## IGZO in P2/m, Li-Li pair ($\mathrm{Li_{Zn}}$–$\mathrm{Li_{Zn}}$), with its cations ordered, in its lowest form at each charge
HSE06 results
remark: the pair may not be bound; not checked against measurements
defect relaxation volume in charge state -2 at E$_{F}$ = E$_{VBM}$: -6.0 Å3
V$_{rel}$ (q = -2, E$_{F}$ = CBM): -13.4 Å3
rate of change of the formation energy with equibiaxial tensile strain in (001), charge -2, Fermi level at the top of the valence band: -112 meV/%
first derivative of the defect formation energy with respect to tensile strain, [100] uniaxial stress, q = -2, Fermi level pinned at the top of the valence band: -25 meV/%